DFT results

With transition-state theory on rev-vdW-DF2//r2SCAN+rVV10, we obtain for the reaction Ru(EtCp)2 → C14H17Ru* + H* (by C-H scission; Ru(EtCp)2 = bis(ethylcyclopentadienyl)ruthenium) at a full inhibitor layer of 1,2-ethanedithiol (bound by ethanedithiol → C2H5S2* + ½ H2; 6.1 per nm²), less one molecule per cell, on bare Cu(111) (1.48 nm² cell, gas at 10 Pa) (remark: not checked against measurements; the inhibitors move aside, over an unknown barrier; the reference layer relaxed to a lower form; with estimated vibrations) an Arrhenius activation energy referenced to the adsorbed state at 250 °C of 1.69 eV, a common logarithm of the forward reaction rate coefficient (per second, from the adsorbed state) at 250 °C of -2.4, a log10(k_−1/s⁻¹) for the reverse step at 250 °C of 11.3 and a base-10 logarithm of the reactive sticking coefficient, 250 °C of -14.5.
With r2SCAN+rVV10, we obtain for MoO2Cl2 adsorbed on a full inhibitor layer of acetic acid (bound by AcOH → C2H3O2* + ½ H2; 7.2 per nm²) on clean Pt(111) (1.67 nm² cell) (remark: not checked against measurements) a molecular adsorption energy (negative if bound) of -0.61 eV.
With RPBE//r2SCAN+rVV10, we obtain for the reaction 4 PC8H18O3* → P2C16H34O5* + PC8H19O3* + PC8H17O3* + H2O* at a full inhibitor layer of octylphosphonic acid (bound by OctPO3H2 → PC8H18O3* + ½ H2; 5.0 per nm²) on clean (100)-oriented TiN surface (1.78 nm² cell) (remark: r2SCAN+rVV10 missed its lab check on layers' densities and losses; a higher saddle may lie on the way; other bonds change too; the saddle may be that of another motion) an activation energy E<sub>a</sub> of 1.61 eV.
Calculations on the reaction [C2H5O]* + Hf(NEtMe)4 → NEtMe* + [C2H5O]Hf(NEtMe)3 (Hf(NEtMe)4 = tetrakis(ethylmethylamido)hafnium) at a full inhibitor layer of ethanol (bound by EtOH + OH* → C2H5O* + H2O; 5.9 per nm²) on amorphous HfO<sub>2</sub> film surface with an areal OH density of 6.7/nm² (1.19 nm² cell) with ωB97M-V//r2SCAN+rVV10 (remark: not checked against measurements; crowded by its periodic images; from a constrained structure, not a true saddle; one patch of a glass that a learned potential made) yield an E<sub>a</sub> from the adsorbed state of 2.67 eV.